DFT results

TlSe-type InKS2 [I4/mcm]
functional: AM05
electron effective mass m*: 0.29 mₑ

MoSnCu6Se4S4 [Imm2]
functional: DFT (r2SCAN)
electron effective mass m*: 0.16 mₑ

TiRhP [F-43m]
functional: DFT (r2SCAN)
electron effective mass m*: 0.58 mₑ

HfBa2OS3 [Immm]
functional: DFT-PBEsol
electron effective mass m*: 0.56 mₑ

Sb2S2Te [R-3m]
functional: rev-vdW-DF2
electron effective mass m*: 0.13 mₑ

In6Te5S [Cm]
functional: PBEsol+D3(BJ)
remark: doubtful
electron effective mass m*: 0.06 mₑ

AlLiTe2 [P-3m1]
functional: hybrid DFT (HSE06)
electron effective mass m*: 0.27 mₑ

TiAg2MgSe4 [I-4]
functional: DFT (r2SCAN)
remark: doubtful
electron effective mass m*: 1.09 mₑ

Zn2MgSrBa2Se6 [C2/m]
functional: hybrid DFT (HSE06)
electron effective mass m*: 0.41 mₑ

SrHfNbVO8 [Cm]
functional: DFT (r2SCAN)
electron effective mass m*: 1.53 mₑ

RbNaCaH4 [I4mm]
functional: BLYP
electron effective mass m*: 0.97 mₑ

CuS2Cl [C222_1]
functional: r²SCAN+D3(BJ)
remark: doubtful
electron effective mass m*: 0.40 mₑ

SrBaC2O6 [Pm]
functional: DFT-PBEsol
remark: doubtful
electron effective mass m*: 1.22 mₑ

As4Se5 [P2_1/m]
functional: PBEsol+D3(BJ)
electron effective mass m*: 0.38 mₑ

Mg3Hg3Se5Te [P3m1]
functional: hybrid DFT (HSE06)
electron effective mass m*: 0.09 mₑ

AlGaSc3N5 [I4mm]
functional: mTASK
electron effective mass m*: 0.30 mₑ